Simulation summary

GaGeSiO$_6$ [P2] by DFT-LDA -> density of states within about 0.2 eV of the Fermi level 0.875 states/eV per atom
ZrRuC [P$\bar{6}$2m] by DFT (PBEsol) -> density of states within about 0.2 eV of the Fermi level 0.508 states/eV per atom
Hf$_2$CN [R$\bar{3}$m], lattice parameters set to Ti$_2$CN values by rSCAN -> density of states within about 0.2 eV of the Fermi level 0.183 states/eV per atom
CuCdS2 [P-4m2], on the lattice of CuZnS2 by r2SCAN meta-GGA -> density of states within about 0.2 eV of the Fermi level 0.649 states/eV per atom, mean Fermi velocity 3.550 10⁵ m/s
IrO2 [P42/mnm], -3% uniaxial strain along [110], other dimensions held by rev-vdW-DF2 -> density of states within about 0.2 eV of the Fermi level 0.465 states/eV per atom
CoVAs$_2$ [Pmn2$_1$] by DFT (PBE) -> density of states within about 0.2 eV of the Fermi level 0.548 states/eV per atom, spin polarisation near the Fermi level -4.82 %, largest spin moment on one atom 0.954 μB
CoNiGeSi [P2$_1$/m], biaxially strained by +2% in the (010) plane by DFT (PBEsol) -> density of states within about 0.2 eV of the Fermi level 0.379 states/eV per atom, energy relative to the unstrained cell 4.079 meV/atom, mean in-plane stress, positive in tension 2.559 GPa
ZrSiC2 [P-6m2] by DFT-LDA -> density of states within about 0.2 eV of the Fermi level 0.354 states/eV per atom, mean Fermi velocity 3.161 10⁵ m/s
Ti$_2$CTe$_2$ [I4/mmm] by rev-vdW-DF2 -> density of states within about 0.2 eV of the Fermi level 0.939 states/eV per atom
Mn$_3$Ru$_3$In$_2$C$_2$ [P$\bar{4}$m2] by r2SCAN meta-GGA -> density of states within about 0.2 eV of the Fermi level 0.743 states/eV per atom, spin polarisation near the Fermi level -0.84 %, largest spin moment on one atom 3.129 μB
MoVTe$_4$ [P$\bar{6}$m2] by rev-vdW-DF2 -> density of states within about 0.2 eV of the Fermi level 0.301 states/eV per atom, spin polarisation near the Fermi level -24.99 %, largest spin moment on one atom 0.858 μB
Li$_2$PtC$_2$ [P$\bar{3}$m1], uniaxial strain ε = +0.5% along [11$\bar{2}$0] by DFT (PBE) -> density of states within about 0.2 eV of the Fermi level 0.022 states/eV per atom, energy relative to the unstrained cell 0.011 meV/atom, uniaxial stress, positive in tension 0.134 GPa